According to r²SCAN-D4//ωB97X-D3(BJ), a ligand-transfer intermediate in the gas-phase reaction MoF6 + AlCl3 → MoClF5 + AlCl2F (singlet, with both the old and the new bonds) (remark: not checked against measurements) has a 298 K enthalpy referenced to the isolated reactants of -45.8 kJ mol⁻¹.
According to PBE0-D3(BJ)//ωB97X-D3(BJ), the product complex of the gas-phase reaction Hf(CH3O)(MeCp)2(CH3) + HOSiH2OSiH2OH → Hf(OSiH2OSiH2OH)(MeCp)2(CH3) + CH3OH (singlet; second reactant: a molecular model of a pair of neighbouring silanols; surface modeled: silica) (remark: not checked against measurements) has a 298 K enthalpy referenced to the isolated reactants of -85.7 kJ mol⁻¹.
At the PBE0-D3(BJ)//ωB97X-D3(BJ) level, the product complex for the gas-phase ligand-exchange reaction In(CH3)3 + Zn(C2H5)2 → In(C2H5)(CH3)2 + Zn(C2H5)(CH3) (singlet) (remark: not checked against measurements) shows a 298 K enthalpy referenced to the isolated reactants of -29.7 kJ mol⁻¹.
According to PW6B95-D3(BJ)//ωB97X-D3(BJ), the reactant complex of the gas-phase addition Nb((CH3)3CN)(N(CH3)2)3 + HCl → Nb((CH3)3CNH)(N(CH3)2)3Cl (singlet) (remark: not checked against measurements) has a 298 K enthalpy referenced to the isolated reactants of -30.4 kJ mol⁻¹.